DFT results

Q: What does MACE-MPA-0 (machine-learned potential) give for neutral V_O (site 4 of 6) in monoclinic Ga3 In1 O6 (Cm) (pure-element reservoirs, 30-atom supercell)?
A: The ΔE_f is 4.78 eV.

Task: estimate the PBE result for a neutral Cl-on-As antisite in Ca2AsCl (P3m1) (under +1.5% of biaxial strain in the (0001) plane (on the ordered crystal's own axes), 36-atom cell, from the pure elements) (remark: doubtful: it includes the strain energy of another functional's geometry).
Answer: ΔE_f 0.36 eV

Task: estimate the PBE result for a neutral O interstitial in HfN (P63/mmc) (36-atom cell, Hf-rich) (remark: doubtful: it includes the strain energy of another functional's geometry).
Answer: ΔE_f -0.32 eV

Q: What does spline MEAM (force field) give for neutral V_Si (site 3 of 4) in triclinic Si (P-1) (pure-element reservoirs, 32-atom supercell)?
A: The ΔE_f is 2.59 eV.

Task: estimate the r²SCAN+rVV10+SOC result for neutral V_C in γ-MoC (36-atom cell, Mo-rich growth conditions) (remark: doubtful: it includes the strain energy of another functional's geometry).
Answer: ΔE_f 1.84 eV

Q: What does r²SCAN+rVV10 give for a neutral C interstitial in K2PdC2 (P-3m1) (30-atom cell, from the pure elements) (remark: doubtful)?
A: The ΔE_f is 3.32 eV.

Q: What does PET-OMat-S (machine-learned potential) give for neutral Ge_i in zinc-blende SiGe (32-atom cell, Ge-rich growth conditions)?
A: The ΔE_f is 3.57 eV.

Task: estimate the PET-OMat-S (machine-learned potential) result for neutral V_S in orthorhombic Nb1 S2 Se2 Tl3 (Fmm2) (pure-element reservoirs, 32-atom supercell).
Answer: ΔE_f 3.25 eV

Task: estimate the r2SCAN result for neutral V_S (site 2 of 2) in monoclinic S2 Se3 Te1 Zn6 (Pm) (pure-element reservoirs, 24-atom supercell).
Answer: ΔE_f 4.04 eV

Task: estimate the PBE result for neutral V_Au in tetragonal Au2 Na1 (I4_1/amd) (in-plane strain: -0.5% biaxial, plane: (001), cell size: 24 atoms, μ_Na at the Na-rich limit).
Answer: ΔE_f 0.37 eV

Task: estimate the PBE result for a neutral O interstitial in TaNbO5 (Pmm2) (28-atom cell, from the pure elements).
Answer: ΔE_f 3.25 eV

Task: estimate the PBE result for neutral In_Al in rhombohedral Al1 In1 P1 Sb1 (R3m) (pure-element reservoirs, 28-atom supercell) (remark: doubtful: it includes the strain energy of another functional's geometry).
Answer: ΔE_f 0.38 eV

Task: estimate the PBEsol result for neutral H_i in tetragonal Sb2 Ti1 (I4/mcm) (24-atom cell, Sb-rich growth conditions).
Answer: ΔE_f 0.85 eV

Q: What does PET-OMAD-S (machine-learned potential) give for neutral V_In (next to 1 As and 3 Sb) in monoclinic As2 B1 In4 Sb3 (Cm) (pure-element reservoirs, 30-atom supercell)?
A: The ΔE_f is 1.10 eV.

Task: estimate the TPSS result for neutral V_Ge in tetragonal Ge1 O4 Si1 (I-4) (pure-element reservoirs, 30-atom supercell) (remark: doubtful: it includes the strain energy of another functional's geometry).
Answer: ΔE_f 9.16 eV

Q: What does PET-MAD-S 1.6 (machine-learned potential) give for neutral As_Al (site 1 of 4) in triclinic Al4 As3 Ga4 Sb5 (P1) (pure-element reservoirs, 32-atom supercell)?
A: The ΔE_f is 1.72 eV.